With DD-r²SCAN, we obtain for Ru_Zr in monoclinic zirconium(IV) oxide (P21/c, #14) (global-minimum configuration found for each charge state) (remark: not checked against measurements) a trace of the relaxation volume tensor for q = -1, EF at the VBM of 0.7 Å³ and a relaxation volume of the defect with charge -1, electron chemical potential at the CBM of 0.4 Å³.
With DD-r²SCAN, we obtain for In_Al in AlN (aluminium nitride) (global-minimum configuration found for each charge state) (remark: not checked against measurements) a relaxation volume in charge state 0 of 8.7 Å³, a rate of change of formation energy with (001) in-plane biaxial tensile strain at charge 0 of -171 meV/% and a formation energy change per unit tensile strain under [100] uniaxial stress, defect charge 0 of -61 meV/%.
Calculations on Cu on Al's site in theta-CuAl2 (I4/mcm) with RPBE (remark: not checked against measurements) yield a relaxation volume of -3.8 Å³, a strain derivative of the formation energy under tensile biaxial strain in the (001) plane of -1 meV/% and a dE_f/dε (uniaxial stress ∥ [100], tensile ε > 0) of 0 meV/%.
With r²SCAN, we obtain for a technetium atom occupying a gallium lattice site in beta-gallium oxide (in its lowest form at each charge) (remark: not checked against measurements) a relaxation volume in charge state 0 of 5.0 Å³.